* carborundum [F-43m, No. 216], Li_i at the C-terminated core of the 90° Shockley partial, Burgers vector 1/6⟨112⟩, line along ⟨110⟩, glide plane (111), core structure: glide set, with the double-period reconstruction, one defect per 12.3 Å of line: HSE06 on r²SCAN geometries (remark: the same calculation in r2SCAN missed its lab check in Si) Eb to the dislocation (q = +1, Eb > 0 attractive) 0.86 eV
* Si [Fd-3m], interstitial Zr at the perfect screw dislocation, Burgers vector 1/2⟨110⟩, line along ⟨110⟩, core structure: glide set, reconstructed with a double period, one defect per 15.4 Å of line: HSE06 on r²SCAN geometries (remark: the same calculation in r2SCAN missed its lab check) Eb to the dislocation (Eb > 0 attractive), EF − E_VBM = 0.22 eV 1.47 eV, Eb to the dislocation (Eb > 0 attractive), EF − E_VBM = 0.95 eV 1.99 eV
* gallium monoarsenide [F-43m, No. 216], Cr_Ga at the Ga core of the perfect 60° dislocation, Burgers vector 1/2⟨110⟩, line along ⟨110⟩, glide plane (111), core structure: glide set, with a 5/7 ring and a single period, one defect per 16.0 Å of line: r2SCAN (remark: this method missed its lab check in Si; includes the potential of a charged line, which depends on the cell) Eb to the dislocation (Eb > 0 attractive), EF − E_VBM = 0.16 eV 0.61 eV, Eb to the dislocation (Eb > 0 attractive), EF − E_VBM = 0.72 eV 0.87 eV